Calculated properties

crystal, space group, case, functional, remark, surface formation energy [J/m^2], lab value
NaNCO, R3m, "(11-20) surface, 6.9 Å film", r2SCAN+rVV10, doubtful: it includes the strain energy of another functional's geometry, 0.3, -
CeCu2SiGe, "I4mm, #107", "(100) face, 4.1 Å thick", GGA-PBE, -, 1.4, -
WIrO4, "Cmmm, #65", "(010) face, 6.6 Å thick", MACE-MPA-0 (machine-learned potential), -, 0.8, -
MnP-type palladium monosilicide, -, "(001) face, 15.2 Å thick", MACE-MPA-0 (machine-learned potential), -, 1.5, -
In3PAsSb, Cm, "(010) surface, 4.4 Å film", PET-MAD-S 1.6 (machine-learned potential), -, 0.5, -
cristobalite-like germanium diselenide, "I-42d, #122", "(110) face, 8.2 Å thick", optB86b-vdW, doubtful: it includes the strain energy of another functional's geometry, 0.6, -
B19′ NiTi, -, "(010) face, 6.0 Å thick", GGA-PBEsol, -, 2.4, -
CdIn, "Cmmm, #65", "(010) face, 4.7 Å thick", GGA-PBEsol, doubtful: it includes the strain energy of another functional's geometry, 0.6, -
Al4PBi2Sb, "P3m1, #156", "(11-20) face, 8.7 Å thick", r²SCAN, doubtful: it includes the strain energy of another functional's geometry, 0.4, -
Cd3F2Br4, "I4/mmm, #139", "(100) face, 4.0 Å thick", PET-MAD-S 1.6 (machine-learned potential), -, 0.2, -
Ti2Al2CN, "Imm2, #44", "(010) face, 6.2 Å thick", GGA-PBE, doubtful: it includes the strain energy of another functional's geometry, 1.2, -
BiVO4, P4/nbm, "(100) surface, 5.6 Å film", GGA-PBE, doubtful: it includes the strain energy of another functional's geometry, 0.1, -
Pt2CdSn, "P-6m2, #187", "(11-20) face, 4.1 Å thick", r²SCAN, doubtful: it includes the strain energy of another functional's geometry, 1.1, -
baddeleyite-type titania, "P21/c, #14", "(001) face, 7.5 Å thick", GGA-PBE, -, 0.5, "TiO2 (rutile, P42/mnm): mean surface energy 2.2 J/m² (surface enthalpy)"
L12 PtFe3, Pm-3m, "(111) surface, 8.6 Å film", GGA-PBE, -, 1.9, -
PtPdSi2, "Pmn21, #31", "(100) face, 3.5 Å thick", GGA-PBE, doubtful: it includes the strain energy of another functional's geometry, 1.1, -
HfZrO4, P21/m, "(010) surface, 5.4 Å film", MACE-MPA-0+D3(BJ) (machine-learned potential), -, 1.9, -
AlB2N3, I-4m2, "(100) surface, 8.1 Å film", GGA-PBE, doubtful: it includes the strain energy of another functional's geometry, 1.9, -
PbSnSeTe, "R3m, #160", "(11-20) face, 8.7 Å thick", GGA-PBE, doubtful: it includes the strain energy of another functional's geometry, 0.2, -
Li2SnN2, P-3m1, "(11-20) surface, 9.8 Å film", PBE+D3(BJ), doubtful: it includes the strain energy of another functional's geometry, 1.9, -
RuNi, "R-3m, #166", "(11-20) face, 9.1 Å thick", GGA-PBEsol, -, 3.0, -
InAl2N3, "Cmc21, #36", "(110) face, 14.7 Å thick", GGA-PBE, -, 1.8, -
Pd2SeTe, "P-6m2, #187", "(11-20) face, 8.1 Å thick", GGA-PBE, -, 0.4, -
K2PtC2, "P-3m1, #164", "(11-20) face, 10.2 Å thick", GGA-PBEsol, -, 0.4, -